DFT results

Q: What does DFT-PBEsol give for Ti<sub>4</sub>LiAg (space group P4/mmm)?
A: The mean atomic volume is 17.3 A^3/atom.

Q: What does r2SCAN+SOC give for ZnCd<sub>3</sub>Sb<sub>4</sub>P<sub>4</sub> (space group P1)?
A: The enthalpy of formation is -0.06 eV/atom.

Q: What does r2SCAN-L give for YZnSn<sub>2</sub> (space group P4/nmm) (remark: doubtful: it includes the strain energy of another functional's geometry)?
A: The enthalpy of formation is -0.43 eV/atom.

Q: What does MACE-MPA-0 (machine-learned potential) give for Ti<sub>2</sub>Mo<sub>2</sub>CN (space group Imm2) (remark: without LO-TO splitting)?
A: The ω<sub>max</sub>(Γ) is 620 cm⁻¹.

Q: What does MS0 give for Sr3SnSe4 (space group Pm-3m)?
A: The calculated bandgap is 0.55 eV.

Q: What does DFT (LDA) give for CaRu2Al3 (space group P4/mmm)?
A: The calculated bandgap is 0.00 eV.

Task: estimate the Stillinger-Weber (force field) result for Zn7S3Te4 (space group Imm2) (+4.5% shear strain between [001] and [100]).
Answer: lowest Γ-point phonon frequency excluding acoustic modes (imaginary reported as negative) 43.97 cm⁻¹

Task: estimate the DFT (r2SCAN) result for RbCdIrIBr<sub>3</sub>Cl<sub>2</sub> (space group P1).
Answer: average electron effective mass 1.76 m_0

Task: estimate the PET-OMat-S (machine-learned potential) result for Mn<sub>2</sub>W (space group C2/m).
Answer: enthalpy of formation 0.10 eV/atom

Q: What does MACE-MPA-0 (machine-learned potential) give for ScY2AlN4 (space group I-4)?
A: The lowest Γ-point phonon frequency excluding acoustic modes (imaginary reported as negative) is 144.2 cm⁻¹.

Q: What does DFT-PBEsol give for V<sub>4</sub>SnN<sub>2</sub>Se (space group P-6m2)?
A: The elastic stiffness coefficient c<sub>13</sub> is 115.6 GPa, the elastic stiffness coefficient c<sub>33</sub> is 302.6 GPa, the elastic stiffness coefficient c<sub>44</sub> is 69.43 GPa, the largest on-site spin moment is 0.364 μ_B, the VRH Poisson's ratio is 0.360 and the polycrystalline P-wave velocity is 5.608 km/s.

Task: estimate the mBEEF result for In<sub>2</sub>SnGeTe<sub>4</sub> (space group P2/m).
Answer: density of states within about 0.2 eV of the Fermi energy 0.408 states/eV per atom

Q: What does rVV10 give for Hg2Te2Se3S (space group Cm) (remark: without LO-TO splitting)?
A: The ω<sub>max</sub>(Γ) is 270 cm⁻¹.

Task: estimate the hybrid DFT (HSE06) result for NbW<sub>2</sub>Mo<sub>9</sub> (space group Immm).
Answer: mean atomic volume 15.6 A^3/atom

Task: estimate the hybrid DFT (HSE06) result for K<sub>2</sub>NbF<sub>4</sub> (space group I4/mmm) (remark: doubtful: it relaxed to a cell whose proportions differ from the given one's by over 8%).
Answer: lowest Γ-point phonon frequency excluding acoustic modes (imaginary reported as negative) -134.3 cm⁻¹

Task: estimate the AM05 result for Na3Hg2In3Te8 (space group P-4) (remark: doubtful: it includes the strain energy of another functional's geometry).
Answer: enthalpy of formation -0.47 eV/atom